DFT results

monoclinic ZrTa4C5 in C2/m, biaxial ε∥ = +0.8%, (001) plane by r²SCAN -> density of states within about 0.2 eV of the Fermi level 0.271 states/eV per atom, energy relative to the unstrained cell 3.246 meV/atom, mean in-plane stress, positive in tension 5.505 GPa
tetragonal La2Cu2Mg in P4/mbm by GGA-PBE -> density of states within about 0.2 eV of the Fermi level 0.977 states/eV per atom
hexagonal V2InC in P6_3/mmc, biaxial ε∥ = +3%, (0001) plane by DFT-LDA -> density of states within about 0.2 eV of the Fermi level 0.825 states/eV per atom
AgBSi in P63/mmc by optB86b-vdW -> density of states within about 0.2 eV of the Fermi level 0.155 states/eV per atom
rhombohedral PtNi5Al2 in R-3m, under an applied pressure of 2 GPa by GGA-PBEsol -> density of states within about 0.2 eV of the Fermi level 0.746 states/eV per atom
Pd3NiGeSi3 in Pm by revTPSS -> density of states within about 0.2 eV of the Fermi level 0.288 states/eV per atom
trigonal WMo2 in P-3m1, ε_[0001] = +1.2%, uniaxial by DFT-LDA -> density of states within about 0.2 eV of the Fermi level 0.541 states/eV per atom, mean Fermi velocity 7.803 10⁵ m/s
rutile molybdenum dioxide by GGA-PBE -> density of states within about 0.2 eV of the Fermi level 0.366 states/eV per atom, spin polarisation near the Fermi level 48.68 %, largest spin moment on one atom 1.786 μB